SOGGA gives a neutral Cu-on-Mn antisite in CuMnSeTe (space group Cm) (32-atom cell, from the pure elements) (remark: doubtful: it includes the strain energy of another functional's geometry) a formation energy of 0.25 eV.
PET-OMat-S+D3(BJ) (machine-learned potential) gives neutral antisite P on the Sb sublattice (site 1 of 3) in Ga8PAs4Sb3 (space group R3m, #160) (48-atom cell, from the pure elements) a formation energy of -0.74 eV.
PET-OMat-S (machine-learned potential) predicts that the neutral Tl self-interstitial in Tl3CoCl5 (thallium cobalt chloride) (space group I4/mcm, #140) (36-atom cell, from the pure elements) has a formation energy of 0.08 eV.
MACE-MPA-0 (machine-learned potential) gives neutral antisite Ir on the Ti sublattice in intermetallic LaTi2Ir2 (space group I4/mmm, #139) (25-atom cell, from the pure elements) a formation energy of 0.75 eV.
r²SCAN+SOC predicts that neutral antisite Rh on the Ga sublattice in intermetallic La3Rh4Ga2 (space group C2/m, #12) (27-atom cell, from the pure elements) (remark: doubtful: it includes the strain energy of another functional's geometry) has a formation energy of 0.96 eV.
MS1 predicts that neutral antisite Mo on the W sublattice in W2MoReS8 (tungsten molybdenum rhenium sulfide) (space group Imm2, #44) (24-atom cell, from the pure elements) (remark: doubtful: it includes the strain energy of another functional's geometry) has a formation energy of -0.26 eV.
r²SCAN gives a neutral Ge monovacancy (12-fold site) in Hf10Ge7 (hafnium germanide) (space group P-31m, #162) (34-atom cell, Ge-rich) a formation energy of 4.11 eV.
r²SCAN predicts that a neutral Si monovacancy in YNi3Si2 (yttrium nickel silicide) (space group P63/mmc, #194) (36-atom cell, from the pure elements) has a formation energy of 2.89 eV.